First-principles data

* ordered W0.2Mo0.8Rh in P4/mmm: r²SCAN states at Fermi level with spin-orbit coupling 0.48 per eV per atom
* BaGa2Po4 in I422: r2SCAN+rVV10 states at Fermi level with spin-orbit coupling 0.05 per eV per atom
* Pt12AgSb3 in P4/mmm: r²SCAN states at Fermi level with spin-orbit coupling 0.43 per eV per atom
* PtRhO2 in R-3m: r²SCAN states at Fermi level with spin-orbit coupling 0.10 per eV per atom, cohesive energy with spin-orbit coupling 4.73 eV/atom
* Pd6Pt5In in Cmmm: r²SCAN states at Fermi level with spin-orbit coupling 1.24 per eV per atom
* YScRhPt in P4mm: r²SCAN states at Fermi level with spin-orbit coupling 0.49 per eV per atom, cohesive energy with spin-orbit coupling 5.72 eV/atom
* Ti2IrZn2 in Cmmm: r²SCAN states at Fermi level with spin-orbit coupling 0.57 per eV per atom, cohesive energy with spin-orbit coupling 4.20 eV/atom
* ScRh6Sb4 in P-6m2: r²SCAN states at Fermi level with spin-orbit coupling 0.55 per eV per atom
* BaRhPtBi2 in P21/m: r2SCAN+rVV10 states at Fermi level with spin-orbit coupling 0.57 per eV per atom
* La5AsTe5 in C2/m: r2SCAN+rVV10 states at Fermi level with spin-orbit coupling 0.39 per eV per atom
* V4AuC3 in P63/mmc: r²SCAN states at Fermi level with spin-orbit coupling 0.56 per eV per atom
* V2Co2Pt in P4/mbm: r²SCAN states at Fermi level with spin-orbit coupling 0.40 per eV per atom, cohesive energy with spin-orbit coupling 4.98 eV/atom
* Ti5CSb3 in P63/mcm: r²SCAN states at Fermi level with spin-orbit coupling 0.83 per eV per atom
* Zr2IrPt3Si4 in P-4m2: r²SCAN states at Fermi level with spin-orbit coupling 0.16 per eV per atom, cohesive energy with spin-orbit coupling 6.17 eV/atom
* Cr5SnS8 in Cm: r²SCAN states at Fermi level with spin-orbit coupling 0.18 per eV per atom
* Au3Ge4 in C2/m: r²SCAN states at Fermi level with spin-orbit coupling 0.32 per eV per atom